Computed values

compound, space group, system, method, remark, result
Σ19 (532)[-111] symmetric tilt grain boundary in L12 Al3Sc, -, -, r²SCAN, -, smallest distance between two Al atoms 2.59 Å; shortest aluminum-scandium distance 2.76 Å; smallest distance between two Sc atoms 3.68 Å
"AlMe3 adsorbed on TiN(111), with a full layer of NH in the places of the next N", -, "molecular adsorption, coverage 1.08 nm⁻²", r2SCAN+rVV10, not checked against measurements; an idealized termination, energy of adsorption from one-half of an isolated hexamethyldialuminum molecule -0.44 eV
beta-silicon nitride, -, "rhenium-on-silicon substitution, spin state with total moment 0 μB for defect charge -1 and 1 μB for defect charge -2, metastable form of the defect at charge -2", HISS, one charge is never the lowest (negative U); such values missed their lab check, "vertical emission energy for recombination of a conduction band electron with the defect in charge state -1 0.20 eV; E_opt (vertical), electron photoionization to the conduction band from charge -2 1.97 eV; vertical luminescence energy for valence-band hole capture, initial defect charge -2 4.66 eV; vertical excitation energy from the VBM to the defect level, initial charge state -1 6.43 eV"
Mo(110)-(2×1) with 0.5 ML of O in threefold hollow sites, -, "surface Mo atom (bonded to 2 O and 10 Mo, and to Ru of the adsorbate; 1.1 Å below the adsorbate-free surface's top heavy atom) beside intact adsorbed (benzene)(1,3-cyclohexadiene)ruthenium, coverage = 0.89/nm2", PBEsol ΔSCF on r2SCAN+rVV10 geometries, "its lab check passed, but had no case like this; partly dissociated, with a bond stretched by over 18%; at best metastable, as a reacted form is lower", Mo 3d5/2 core-electron binding energy (CEBE) from EF on a scale anchored to one measured line 228.14 eV; Mo 3d5/2 CLS relative to the substrate component 0.24 eV
"amorphous WO₃ with an OH density of 4.1 nm⁻², as a model of native W oxide", -, "reaction O-H* + MoO2Cl2 → O-MoO2Cl* + HCl at a full inhibitor layer of acetic acid (bound by AcOH + OH* → C2H3O2* + H2O; 3.4 per nm²), 10 Pa gas pressure, 1.46 nm² cell", transition-state theory on HSE06-D3(BJ)//r2SCAN+rVV10, not checked against measurements; one patch of a glass that a learned potential made; with estimated vibrations, log10 k in s⁻¹ for the product desorption step at 400 °C 13.1
the gas-phase reaction Al(SiH3)3 → Al(SiH3)2 + SiH3, -, -, PBE0-D3(BJ), -, "r(Al-Si), leaving ligand, reactant geometry 2.458 Å; total Wiberg-Mayer bond index to the leaving ligand 0.97; relaxed force constant of the breaking bond 126 N/m; Bader charge of the leaving ligand in the reactant -0.63 e; electronic dissociation energy to frozen fragments 282 kJ/mol"
gaseous Sn(OMe)4, -, name: tetramethoxotin, ωB97X-D3(BJ), -, q_Hirshfeld(Sn) 0.80 e; partial charge on each coordinated methoxy group in the Hirshfeld scheme -0.20 e
isolated neutral O–Sr diatomic system, -, "lowest-lying state found, measured from the free-atom dissociation limit", scalar-relativistic MP2, not checked against measurements, interatomic potential at 1 Å 42.29 eV; interatomic potential at 1.1 Å 23.99 eV; interatomic potential at 1.2 Å 13.11 eV; interatomic potential at 1.3 Å 6.365 eV; interatomic potential at 1.4 Å 1.985 eV; interatomic potential at 1.5 Å -0.909 eV
Mg_Al defect 4.4 Å beneath the Al/Ir-terminated (110) surface of IrAl, -, -, rev-vdW-DF2, this method missed its lab check on pure metals, substitutional energy of Mg at the Al site (μ_Mg and μ_Al from the pure solids) 0.75 eV
gas-phase dissociation BMe2(NCO)⁺ → BMe(NCO)⁺ + CH3, -, -, ωB97M-V//ωB97X-D3(BJ), not checked against measurements, dissociation energy at 0 K 0.61 eV
the gas-phase reaction TeH(hmds) → TeH + hmds, -, hmds: bis(trimethylsilyl)amido, a collision-limit estimate on CCSD(T)//PBE0-D3(BJ), not checked against measurements; spin-orbit coupling is treated only roughly, "log10(k∞,max/s⁻¹) at 200 °C -7.2; log10(k∞,max/s⁻¹) at 300 °C -2.8; log10(k∞,max/s⁻¹) at 400 °C 0.4"
Ti2AlN, P63/mmc, "H migration by the interstitial mechanism, no tunneling, in the fastest direction, within the (001) plane", r2SCAN+rVV10 + harmonic transition-state theory on rescaled r2SCAN geometries and vibrations, not checked against measurements, log10 of the diffusion coefficient in m²/s at 100 °C -12.4; log10 of the diffusion coefficient in m²/s at 400 °C -9.7; log10 of the diffusion coefficient in m²/s at 800 °C -8.5; diffusion activation energy Q (from the slope of the Arrhenius plot at 400 °C) 0.44 eV; log10 of the diffusion pre-exponential factor D0 (m²/s) at 400 °C -6.4
amorphous Si4O5N2, -, "reaction Si-O + NH3 → Si-NH2 + H-O of one molecule with one Si-O bond, at one 1.61 Å bond picked as typical, with the attacked Si bonded to 3 O and 1 N, and the leaving O to 2 Si at an angle of 131° to the bond, in the product", r2SCAN+rVV10, a learned potential made the glass; the attacked bond doesn't fully break, Bader charge on Si at the site of attack 3.20 e; AIM charge on the departing oxygen atom -1.48 e; Bader charge on the N atom of the molecule -1.62 e; partial charge (Bader) on the transferred H 0.66 e
"Ir(111), with a quarter layer of O in fcc hollows (2×2)", -, "C atom (bonded to 4 C) of intact adsorbed dicobalt hexacarbonyl tert-butylacetylene, coverage 0.98 per nm²", PBEsol ΔSCF on r2SCAN+rVV10 geometries, "its lab check passed, but had no case like this; at best metastable, as a reacted form is lower", C 1s core-electron binding energy (CEBE) from EF on a scale anchored to one measured line 285.09 eV
amorphous-phase InGaZnO₄, -, "Ga atom (neighbours O at 1.81, 1.83 and 1.86 Å; H at 1.63 Å; nearest metal Zn at 2.69 Å; 1.63 Å from the defect) at an O vacancy holding one H (charge +1; as H on metal; the missing O was bonded to 1 In, 1 Ga and 1 Zn; nearest metals Zn at 2.0 Å, Ga at 2.0 Å, In at 2.5 Å, Ga at 2.7 Å and Ga at 3.1 Å)", r²SCAN, such values missed their lab check; a learned potential made the glass, ⁷¹Ga quadrupole coupling C_Q (eQV_zz/h) -13.2 MHz; quadrupole asymmetry parameter η 0.20
OH-terminated amorphous TiO₂ (4.1 groups/nm²) bearing Ru(dmbd)(CO)₂* formed from Ru(dmbd)(CO)₃ by CO elimination, -, "reaction Ru(dmbd)(CO)2* + H2 → RuH(CO)2(dmbd·H)* (and then RuC8H12O2 leaves to the gas), A = 1.46 nm² per cell", r2SCAN+rVV10, not checked against measurements; a lower path may exist; one patch of a glass that a learned potential made; the saddle may be that of another motion, activation barrier from the adsorbed state 1.00 eV; ETS − E(separated reactants) 0.75 eV